DFT results

monoclinic Na2Fe2Cl7 [P21] by r²SCAN+U+rVV10 => mean net atomic charge of Na from Bader analysis 0.89 e, mean net atomic charge of Fe from Bader analysis 1.49 e, mean net atomic charge of Cl from Bader analysis -0.68 e
orthorhombic LuCoSn [Pnma] by r2SCAN => Co spin moment magnitude (with SOC) 1.50 μ_B
monoclinic NaFeCl5 [C2/c] by r²SCAN+U+rVV10 shifted to the HSE06 gap => refractive index (589 nm, nearly ⊥ bc plane) 1.49, refractive index along the b axis at 589 nm 2.01, principal refractive index at 589 nm (axis inclined 3° to c) 2.18
triclinic C11H12Cl2N6O [P-1] by HSE06 => theoretical direct band gap 4.04 eV, theoretical band gap with SOC 3.96 eV
orthorhombic CaZn2(O2)(PO4)2 [Pbcn] by r2SCAN => mean net atomic charge of Ca from Bader analysis 1.67 e, mean net atomic charge of Zn from Bader analysis 1.40 e, mean net atomic charge of P from Bader analysis 3.88 e, mean net atomic charge of O from Bader analysis -1.22 e
monoclinic Sn(BF4)F [Cc] by r²SCAN+rVV10 => nearest-neighbour bond length d(B–F) 1.38 Å, nearest-neighbour bond length d(Sn–F) 2.09 Å
trigonal La3Mg2Ga [P-3m1] by r2SCAN => mean net atomic charge of La from Bader analysis 0.83 e, mean net atomic charge of Mg from Bader analysis -0.41 e, mean net atomic charge of Ga from Bader analysis -1.67 e
tetragonal YbHCl [P4/nmm] by r²SCAN shifted to the HSE06 gap => no(589 nm) 2.30, RI at 589 nm (along c) 2.19
monoclinic Ca2AlVO6 [C2/m] by r2SCAN => average volume per atom 10 A^3/atom
KV5Se8 [Cm] by r2SCAN => mean net atomic charge of K from Bader analysis 0.84 e, mean net atomic charge of V from Bader analysis 1.37 e, mean net atomic charge of Se from Bader analysis -0.96 e
monoclinic Sr3Ag3Sn8 [C2/m] by r2SCAN => mean net atomic charge of Sr from Bader analysis 1.38 e, mean net atomic charge of Ag from Bader analysis -0.43 e, mean net atomic charge of Sn from Bader analysis -0.36 e
RbGeI2Br [Cm] by r²SCAN+rVV10 => Bader volume averaged over Rb sites 33.5 Å3, Bader volume averaged over Ge sites 18.4 Å3, Bader volume averaged over I sites 50.4 Å3, Bader volume averaged over Br sites 40.5 Å3
tetragonal Ba2Cu3O4F2 [I4/mmm] by r²SCAN+U => Bader volume averaged over Ba sites 24.0 Å3, Bader volume averaged over Cu sites 10.4 Å3, Bader volume averaged over O sites 12.7 Å3, Bader volume averaged over F sites 15.2 Å3
monoclinic Ba2CoTeO6 [C2/m] by r²SCAN+U => theoretical direct band gap 2.56 eV, theoretical band gap with SOC 2.56 eV
tolovkite (IrSbS) by r2SCAN => energy above the convex hull 0.0 meV per atom, atomisation energy per atom 4.80 eV/atom, density 10.26 g cm⁻³, heat of formation with spin-orbit effects included -0.575 eV/atom; vs experimental value: density = 10.45 g/cm³ (pyrite type, 298 K, ordered, X-ray density)
LaAs2 [P21/c] by r²SCAN+rVV10 => energy above the convex hull 0.0 meV per atom, atomisation energy per atom 4.70 eV/atom, density 6.37 g cm⁻³; vs experimental value: LaAs2 (high-temperature LaAs2 type (above 750 C), C2/c): density = 6.389 g/cm³ (B2/b setting, gamma = 135.16 deg, X-ray diffraction)